First-principles data

| Compound | Space group | System | Functional | Remark | Result |
|---|---|---|---|---|---|
| (101) surface of α-cristobalite SiO$_{2}$ with 4.9 Q³ silanols per nm² | - | reaction O-AlMe(OiPr)* + NH2 → O-AlMe(OCMe2)* + NH3 (hydrogen abstraction by a radical; following O-H* + AlMe2(OiPr) → O-AlMe(OiPr)* + CH4; the grafted Al is bonded to one O and one OH of the surface), cell area 1.63 nm² | r2SCAN+rVV10 | - | calculated E$_{LUMO}$ − E$_{HOMO}$ of the thin slab before the step (surface states counted) 5.28 eV |
| gas-phase dissociative electron attachment e⁻ + Pt(OH)(dmap) → Pt(dmap)⁻ (rearranged) + OH | - | dmap: 1-dimethylamino-2-propoxo | ωB97M-V//ωB97X-D3(BJ) | not checked against measurements | reaction threshold energy from thermochemistry at 0 K 2.76 eV |
| tantalum nitride (TaN) | P-6m2, hexagonal | Rh$_{N}$ defect, chemical potentials bounded by the elemental phases or spontaneous vacancy formation, competing compounds not considered | optB86b-vdW on r2SCAN geometries | not checked against measurements | defect formation energy of dissolved Rh, Ta-rich chemical potentials, bulk Rh reference 6.81 eV; defect formation energy of dissolved Rh, N-rich chemical potentials, bulk Rh reference 9.48 eV |
| aluminum nitride (AlN) | - | Si$_{Al}$-V$_{Al}$, charge -1, spin 1/2, about C1 symmetry, nucleus: Al with 4 N at 1.89 to 1.90 Å, 4.62 Å from the atom with the most spin | DD-PBE0 on HSE06 geometries | the isotropic part lacks core polarization | ²⁷Al isotropic hyperfine coupling constant 5.50 MHz; ²⁷Al dipolar hyperfine coupling b (A$_{∥}$ = a$_{iso}$ + 2b) 1.08 MHz |
| amorphous In-Ga-Zn oxide (In:Ga:Zn = 1:3:2) | - | Zn atom (bonded to 4 O at 1.94 to 2.14 Å), defect-free, quenched sample 8 | LAK on r2SCAN geometries | such values missed their lab check; a learned potential made the glass | ⁶⁷Zn NQCC (C_Q) 25.0 MHz |
| Ge(100)-(2×1), with one OH and one H on each dimer, and every OH on the same side of the row, after replacing 3.1 OH per nm² by F | - | 1.28 nm² cell | HSE06//r2SCAN+rVV10 | r2SCAN+rVV10 missed its lab check on level shifts | change in vacuum level on surface modification, aligned to the potential in the slab interior 1.03 eV |
| gaseous Hf(OEt)4 | - | name: tetraethoxohafnium | binary-encounter-Bethe (BEB) theory on G0W0 levels//ωB97X-D3(BJ) | not checked against measurements | 70 eV total electron ionisation (EI) cross-section 35.5 Å²; 100 eV total electron ionisation (EI) cross-section 35.0 Å²; 200 eV total electron ionisation (EI) cross-section 28.3 Å²; 500 eV total electron ionisation (EI) cross-section 16.9 Å²; 1000 eV total electron ionisation (EI) cross-section 10.3 Å² |
| a-HfO$_{2}$ terminated by OH at an areal density of 6.7 nm⁻² | - | band of the rock of CH3 bonded to Si (the 3rd highest in wavenumber of 3 such; one mode per cell) at the reacting site after the step O-H* + SiMe3(NMe2) → O-SiMe3* + HNMe2, 1.2 nm² surface cell | GGA-PBEsol | not checked against measurements; one small patch, and a learned potential made the glass; the product may have lower forms; rough, from few k-points | infrared intensity per cell, sum of the two in-plane polarizations 1.7 km/mol |
| ruthenium (Ru) | P6$_{3}$/mmc, hexagonal | under uniaxial tension along [2-1-13], all other stress components relaxed | GGA-PBEsol | not checked against measurements; in r2SCAN an instability sets in before the peak | critical engineering strain ε$_{c}$ at peak tensile stress 11.3 % |
| amorphous InGaO_x (In/Ga = 1/1) | - | O atom (neighbours In at 2.05 Å (which has 4 O), In at 2.19 Å (5 O), In at 2.22 Å (6 O)), sample 6, generated by quenching, no defect introduced, smeared by 1 eV, energy axis anchored to the peak position measured for ZnO | r2SCAN with a full core hole | not checked against measurements; a learned potential made the glass | maximum cross-section σ$_{max}$ of the 1st of 3 O K-edge absorption peaks 0.87 Mb; O K-edge XAS peak cross-section (peak 2 of 3) 0.85 Mb; O K-edge XANES intensity at the top of peak 3 of 3 (as a cross section) 0.41 Mb |
| zinc oxide (ZnO) | - | In$_{Zn}$-V$_{Zn}$, total magnetic moment 2 μB for q = +1 and 1 μB for q = 0 | HISS | - | ΔQ (+1/0) 2.75 amu^½ Å; max. atomic displacement, +1/0 0.18 angstrom |
| dissociation of MgCl(NiPr$_{2}$)⁻ into Mg(NiPr$_{2}$) and Cl⁻ in the gas phase | - | - | ωB97M-V//ωB97X-D3(BJ) | not checked against measurements | ΔE$_{diss}$(0 K) 1.86 eV |
| amorphous oxide with a metal composition of In:Ga:Zn = 3:2:1 | - | In atom (with a share of the trapped electrons; neighbours O at 2.09, 2.10, 2.22 and 2.22 Å; nearest metal Ga at 2.70 Å; 3.15 Å from the defect) at interstitial H (charge -1; as a hydroxyl; nearest metals Ga at 2.3 Å, In at 2.3 Å, In at 2.6 Å, In at 2.9 Å and Ga at 2.9 Å) | r²SCAN | such values missed their lab check, which had only other elements; a learned potential made the glass; it may ionize in a larger cell; metals trap two of the electrons, and in HSE06 such forms are almost never as stable as charge +1 | indium-115 quadrupolar coupling C_Q 242 MHz; asymmetry parameter of the nuclear quadrupole interaction 0.38 |
| the reaction SiH3Cl* → SiH3* + Cl* on Co/Si-terminated CoSi(100) precovered with 1.3 iPr-amd per nm² | - | 1.56 nm² cell, iPr-amd: N,N'-diisopropylacetamidinate | r2SCAN+rVV10//rev-vdW-DF2 | the same calculation in rev-vdW-DF2 missed its lab check on clean surfaces' barriers; the barrier may be too high, as the path starts above the reactants' lowest state; the slab's lower magnetic state isn't used | activation energy of the reverse reaction from the separately adsorbed products 0.86 eV; E$_{TS}$ − E(gas-phase reactant) -1.33 eV |
| diamond cubic Si | Fd-3m | Au on Si's site next to interstitial Mn, charge 0, spin 2, about Cs symmetry, nucleus: Au with 4 Si at 2.33 to 2.47 Å and 1 Mn at 2.54 Å, part of the defect, 2.54 Å from the atom with the most spin | HSE | sensitive to the k-mesh | spin density integrated over the atom's Voronoi cell -0.120 electrons; l = 0 projected spin population in the atom's PAW sphere 0.002 electrons; N$_{p}$↑ − N$_{p}$↓ in the atom's PAW sphere -0.057 electrons; integrated d spin density inside the atomic PAW sphere -0.033 electrons |
| bare Al(111) | - | ordered monolayer of the thiol C12H26S (R-SH → RS* + ½ H2, R = dodecyl) | r2SCAN+rVV10 on rev-vdW-DF2 geometries | not checked against measurements; a thicker slab binds a little more weakly; a small difference, which magnifies errors | grafting energy per additional molecule between grafting densities of 3.63 and 4.15 nm⁻² (negative = favourable) -1.9 eV; grafting energy per additional molecule between grafting densities of 4.15 and 4.84 nm⁻² (negative = favourable) -1.6 eV |
| rutile TiO2 | P42/mnm | W on Ti's site, charge 0, spin 1, about Cs symmetry, nucleus: O with 2 Ti at 1.95 to 2.00 Å and 1 W at 1.99 Å, 4.6 Å from the atom with the most spin, mean of 2 alike | r2SCAN on HSE06 geometries | - | spin density integrated over the atom's Voronoi cell 0.039 electrons |
| amorphous oxide with a metal composition of In:Ga:Zn = 4:1:1 | - | In atom (bonded to 5 O at 2.10 to 2.26 Å), non-defective cell, melt-quench realization 5 | r2SCAN with semicore states | such values missed their lab check, which had only other elements; a learned potential made the glass | indium-115 quadrupolar coupling C_Q 291 MHz |
| fourth transition state in the aqueous cleavage of the Si-N bond of SiF3-N(SiH3)2 (a cluster model of silicon nitride) by F⁻ | - | 2 further explicit waters, etchant at 1 mol/L, associative path; at this point: Si-N breaks | ωB97M-V/SMD//B3LYP-D4 | - | Wiberg bond index of the Si–N bond to the leaving group 0.14; charge of the central Si in Knizia's intrinsic atomic orbital scheme 2.00 e; IAO charge on the leaving N -1.15 e |
| hexagonal germania | - | Hf$_{Ge}$-H$_{i}$, charge +1, atom: Hf with 4 O at 1.91 to 2.08 Å, part of the defect | HSE06 ΔSCF on r2SCAN geometries | such values missed their lab check, which had only other elements; the frozen core may make Hf's shifts 10 to 20% too large | Hf 4f core-level binding energy shift relative to substitutional Hf on the Ge site in charge state 0 1.32 eV |
| amorphous In-Zn oxide (In:Zn = 1:2) | - | O atom (neighbours Zn at 2.05 Å (which has 4 O), In at 2.09 Å (4 O), In at 2.11 Å (5 O); 2.55 Å from the defect) at an O vacancy holding two H (charge 0; as two H on metals; the missing O was bonded to 2 In and 1 Zn; nearest metals Zn at 1.8 Å, In at 1.9 Å, In at 2.4 Å, In at 3.1 Å and Zn at 3.6 Å) | HSE06 ΔSCF on r2SCAN geometries | not checked against measurements; a learned potential made the glass | O 1s BE shift vs. mean O BE of the defect-free film 0.43 eV |
| free-standing 1T-ZrSe$_{2}$ ML with CH in place of one Se atom | - | - | rev-vdW-DF2 | depends on the cell's size; not checked against measurements | formation energy when neutral (from graphite, H2 gas and solid Se) 2.64 eV |
| scandium trialuminide (Al$_{3}$Sc) | Pm-3m, cubic | H$_{i}$-V$_{Sc}$, in a hole beside the vacant site | r2SCAN + defect scattering theory | not checked against measurements | dρ_0/dc (c → 0) 12.9 μΩ cm per at.% |
| hexagonal lanthana | - | Sb$_{La}$ defect, spin magnetic moments of 0 and 1 μB in charge states +2 and +1, respectively, metastable in charge state +2 | r²SCAN | one charge is never the lowest (negative U); such values missed their lab check | structural relaxation energy of the q = +2 state from the atomic positions of the q = +1 state 0.99 eV; Huang–Rhys factor on the q = +2 potential energy surface, starting from the q = +1 structure 38; effective phonon energy ħΩ in charge state +2, along the +2/+1 configuration coordinate 21 meV; structural relaxation energy of the q = +1 state from the atomic positions of the q = +2 state 1.47 eV; Huang–Rhys factor on the q = +1 potential energy surface, starting from the q = +2 structure 48; effective phonon energy ħΩ in charge state +1, along the +2/+1 configuration coordinate 27 meV |